{"formula": "F_i near the a-HfO2/a-InGaZn4O7 interface", "case": "z = 0.4 Å into a-InGaZn4O7 (z = 0 at interface 2), nearest bonded atoms 2 Hf at q = +1 and 1 Hf at q = -1", "xc": "HSE06", "remark": "one site in one model; one charge is only metastable; the glass itself may hold the carrier; includes a wider rearrangement of the stack; involves a charge at which the stack's own anions bond to each other; the defect moves or rebonds away from this site; not converged with the cell's size; this method missed its lab check", "(+1/0) charge transition level above the VBM of amorphous InGaZn4O7 [eV]": 2.52, "(+1/0) charge transition level below the CBM of amorphous InGaZn4O7 [eV]": -0.04, "(+1/0) charge transition level above the VBM of amorphous HfO2 [eV]": 2.54, "(+1/0) charge transition level below the CBM of amorphous HfO2 [eV]": 3.02}